DFT results

Pd2AgSn [P4/mmm] was studied in DFT-PBEsol, where its calculated density equals 11.15 g/cc, its mean distance to the closest neighbouring atom equals 2.809 Å, its length of lattice vector a equals 4.166 Å, its lattice parameter c equals 3.769 Å and its average distance from the Ag site to its 12 nearest neighbors equals 2.855 Å.
ordered Cd0.4Hg0.6S0.6Se0.4 [R-3m] was studied in DFT-r2SCAN, where its calculated density equals 8.178 g/cc, its mean distance to the closest neighbouring atom equals 2.774 Å, its length of lattice vector a equals 3.954 Å, its lattice parameter c equals 48.63 Å and its average distance from the Hg site to its 6 nearest neighbors equals 2.810 Å.
Within DFT-r2SCAN, Cd2Cu5S7 [R3m] is found to have a calculated density of 4.713 g/cc, a mean distance to the closest neighbouring atom of 2.289 Å, a length of lattice vector a of 3.740 Å, a lattice parameter c of 66.91 Å and an average distance from the Cu site to its 4 nearest neighbors of 2.269 Å.
Within DFT-PBEsol, Mn2NbS4 [C2/m] is found to have a calculated density of 5.126 g/cc, a mean distance to the closest neighbouring atom of 2.317 Å, a length of lattice vector a of 12.69 Å, a unit-cell edge length b of 3.206 Å, a lattice parameter c of 5.900 Å and a conventional-cell β of 116.7 deg.
ordered In0.2Ga0.4Al0.4P [Imm2] was studied in DFT-HSE06, where its calculated density equals 3.577 g/cc and its mean distance to the closest neighbouring atom equals 2.393 Å.
Within r²SCAN+D3(BJ), Ni2CuTe6 [C2/m] is found to have a calculated density of 7.737 g/cc, a mean distance to the closest neighbouring atom of 2.580 Å, a length of lattice vector a of 12.31 Å, a unit-cell edge length b of 3.862 Å, a conventional-cell β of 94.61 deg and an average distance from the Te site to its 3 nearest neighbors of 2.608 Å.
Within DFT-r2SCAN, B7NAs6 [I-4m2] is found to have a calculated density of 5.109 g/cc, a mean distance to the closest neighbouring atom of 2.000 Å, a length of lattice vector a of 3.290 Å, a lattice parameter c of 32.38 Å and an average distance from the As site to its 4 nearest neighbors of 2.042 Å.
ordered Cd0.4Hg0.6S0.8Se0.2 [Imm2] was studied in DFT-HSE06, where its calculated density equals 6.469 g/cc, its mean distance to the closest neighbouring atom equals 2.572 Å, its length of lattice vector a equals 4.220 Å, its unit-cell edge length b equals 4.220 Å, its lattice parameter c equals 29.80 Å and its average distance from the Cd site to its 4 nearest neighbors equals 2.579 Å.